GaN:Ge (P63mc, [Ge] = 2.7×10²¹ cm⁻³, 6.25% of N sites) (periodic dopants in the neutral charge state, lattice vectors of the r2SCAN-relaxed undoped host, spin-orbit effects omitted) was studied in LAK on r²SCAN geometries (remark: not checked against measurements; one dopant per cell can't show mixed charge states), where its number of free charge carriers in the host bands per impurity atom equals 0.00.

Within TASK on r²SCAN geometries, In-site-doped InGaZnO4 (R3m, Al/(Al + In) = 6.25 at.%, N_Al = 7.7×10²⁰ cm⁻³) (Ga and Zn ordered into separate layers, periodic impurities in the neutral charge state, lattice vectors from r2SCAN before doping, SOC off) (remark: not checked against measurements) is found to have a number of free charge carriers in the host bands per impurity atom of 0.00.

Within r²SCAN, Ge (Fd-3m) with Sn on 0.781% of the Ge sites (3.4×10²⁰ cm⁻³) (periodic array of neutral dopants, at the undoped r2SCAN lattice, no spin-orbit coupling, conduction band edge taken at L) (remark: not checked against measurements) is found to have a number of free charge carriers in the host bands per impurity atom of 0.00.

1.3×10²¹ cm⁻³ N-doped SiC (polytype 4H, P63mc, Si-site dopant fraction 2.78%) (periodically repeated neutral dopants, k site coordinated by 4 C, r2SCAN lattice constants of the pristine host, site symmetry m, no SOC) was studied in HSE06 on r²SCAN geometries (remark: not checked against measurements; another form is close in energy, and other methods may prefer it; one dopant per cell can't show mixed charge states), where its number of free charge carriers in the host bands per impurity atom equals 0.00.

Within LAK on r²SCAN geometries, Pb-doped Si (Fd-3m, 3.12 at.% substitutional Pb, 1.5×10²¹ cm⁻³) (periodic dopants in the neutral charge state, lattice vectors of the r2SCAN-relaxed undoped host, spin-orbit effects omitted) (remark: not checked against measurements) is found to have a number of free charge carriers in the host bands per impurity atom of 0.00.

ZnO:Be (P63mc, [Be] = 2.6×10²¹ cm⁻³, 6.25% of Zn sites) (periodic dopants in the neutral charge state, lattice vectors of the r2SCAN-relaxed undoped host, spin-orbit effects omitted) was studied in LAK on r²SCAN geometries (remark: not checked against measurements), where its number of free charge carriers in the host bands per impurity atom equals 0.00.

Within HSE06 on r²SCAN geometries, Bi-doped InP (F-43m, 6.25% of P sites substituted, 1.2×10²¹ cm⁻³) (periodic doping, neutral charge state, lattice vectors held at pristine r2SCAN+rVV10 values, SOC off) (remark: not checked against measurements) is found to have a number of free charge carriers in the host bands per impurity atom of 0.00, a computed Eg (undoped host) of 1.389 eV and a computed energy gap between the highest occupied and lowest unoccupied bands of the doped cell on the k-point mesh of 1.208 eV.

Within r²SCAN, crystalline germanium (Fd-3m) with 6.8×10²⁰ cm⁻³ of nitrogen impurities occupying 1.56% of the lattice sites (periodically repeated neutral dopants, lattice constants fixed at the undoped r2SCAN values, no SOC, L-point conduction band edge) (remark: not checked against measurements; one dopant per cell can't show mixed charge states) is found to have a number of free charge carriers in the host bands per impurity atom of 0.00.

InGaZnO4 (R3m) with Mg on 11.1% of the Zn sites (1.4×10²¹ cm⁻³) (crystal with Ga and Zn in separate layers, periodic array of neutral dopants, at the undoped r2SCAN lattice, no spin-orbit coupling) was studied in TASK on r²SCAN geometries (remark: not checked against measurements), where its number of free charge carriers in the host bands per impurity atom equals 0.00.

N-substituted 3C-SiC (F-43m, 0.926% of the Si sublattice, dopant concentration 4.5×10²⁰ cm⁻³) (non-SOC calculation, ordered array of charge-neutral dopants, undoped r2SCAN cell parameters, dopant point group 3m) was studied in LAK on r²SCAN geometries (remark: not checked against measurements; one dopant per cell can't show mixed charge states), where its number of free charge carriers in the host bands per impurity atom equals 0.00.

Within r²SCAN, crystalline germanium (Fd-3m) with 2.0×10²⁰ cm⁻³ of silicon impurities occupying 0.463% of the lattice sites (periodically repeated neutral dopants, lattice constants fixed at the undoped r2SCAN values, no SOC, L-point conduction band edge) (remark: not checked against measurements) is found to have a number of free charge carriers in the host bands per impurity atom of 0.00.

B-doped InAs (F-43m, 6.25% of In sites substituted, 1.1×10²¹ cm⁻³) (periodic doping, neutral charge state, lattice vectors held at pristine r2SCAN+rVV10 values, SOC off) was studied in HSE06 on r²SCAN geometries (remark: not checked against measurements), where its number of free charge carriers in the host bands per impurity atom equals 0.00, its computed Eg (undoped host) equals 0.377 eV and its computed energy gap between the highest occupied and lowest unoccupied bands of the doped cell on the k-point mesh equals 0.182 eV.

Within HSE06 on r²SCAN geometries, InGaZnO4 (space group R3m) doped with 3.1×10²¹ cm⁻³ Sb on 25% of the In sites (Ga and Zn ordered into separate layers, periodic impurities in the neutral charge state, lattice vectors from r2SCAN before doping, SOC off) (remark: not checked against measurements; one dopant per cell can't show mixed charge states) is found to have a number of free charge carriers in the host bands per impurity atom of 0.00.

the 3C polytype of SiC (F-43m) with tin substituting for 3.7% of the silicon at a dopant density of 1.8×10²¹ cm⁻³ (periodic dopants in the neutral charge state, lattice vectors of the r2SCAN-relaxed undoped host, spin-orbit effects omitted) was studied in HSE06 on r²SCAN geometries (remark: not checked against measurements), where its number of free charge carriers in the host bands per impurity atom equals 0.00, its computed Eg (undoped host) equals 2.224 eV and its computed energy gap between the highest occupied and lowest unoccupied bands of the doped cell on the k-point mesh equals 2.178 eV.

GaAs (F-43m) with B on 6.25% of the Ga sites (1.4×10²¹ cm⁻³) (periodic array of neutral dopants, at the undoped r2SCAN lattice, no spin-orbit coupling) was studied in r²SCAN (remark: not checked against measurements), where its number of free charge carriers in the host bands per impurity atom equals 0.00.

SiGe (space group F-43m) doped with 2.2×10²⁰ cm⁻³ C occupying 0.926% of the Si sublattice (ordered alloy, periodically repeated neutral dopants, lattice constants fixed at the undoped r2SCAN values, no SOC) was studied in LAK on r²SCAN geometries (remark: not checked against measurements), where its number of free charge carriers in the host bands per impurity atom equals 0.00.